- reaction between adsorbed cyclopentadienyl and an adsorbed oxygen atom on iridium (211) giving cyclo[CCHCHCHCH] and OH (both adsorbed): rev-vdW-DF2 (remark: this method missed its lab check) barrier height from the separately adsorbed reactants 1.74 eV
- reaction Ru(EtCp)* + H* → Ru* + EtCpH* on Ru(0001), EtCpH: 1-ethylcyclopentadiene: r2SCAN+rVV10//rev-vdW-DF2 (remark: the same calculation in rev-vdW-DF2 missed its lab check; the saddle has no imaginary mode on a rigid slab; the saddle is only one stage's, and another may be higher; DFT didn't follow the whole path) barrier height from the separately adsorbed reactants 1.76 eV
- surface reaction between AlH3* and RhCl3* giving AlH3Cl* and RhCl2* on rhodium (111): rev-vdW-DF2 (remark: this method missed its lab check; the barrier may be far too high, as the path may not begin at the reactant's lowest pose) barrier height from the separately adsorbed reactants 0.44 eV
- reaction CHCHCHCHCC* + O* → CCHCHCHCC* + OH* on the Mo(111) surface: optB88-vdW//rev-vdW-DF2 (remark: the same calculation in rev-vdW-DF2 missed its lab check) barrier height from the separately adsorbed reactants 0.75 eV